Calculated properties

Formula  Symmetry  Case  Functional  Remark  Result
SiC  F-43m  N_i at the C-terminated core of the Lomer dislocation, Burgers vector 1/2⟨110⟩, line along ⟨110⟩, glide plane (001), core structure: 5/7 ring, one defect per 12.3 Å of line  r2SCAN  this method missed its lab check in Si; may be much too strong, as the cell's other dislocations add to the shear; the core shifts or is rebuilt, so it depends on the defects' spacing; the crystal between the cell's cores is strongly sheared  binding energy to the dislocation (positive if they attract, Fermi level 0.34 eV above the valence band) 3.37 eV; binding energy to the dislocation (positive if they attract, Fermi level 1.66 eV above the valence band) 3.50 eV
Si  Fd-3m  hafnium replacing silicon at the Shockley partial of 90° character, Burgers vector 1/6⟨112⟩, line along ⟨110⟩, glide plane (111), core structure: glide set, with the single-period reconstruction, one defect per 15.4 Å of line  dielectric-dependent r²SCAN hybrid on r²SCAN geometries  the same calculation in r2SCAN missed its lab check  binding energy to the dislocation (positive if they attract, charge 0) 1.73 eV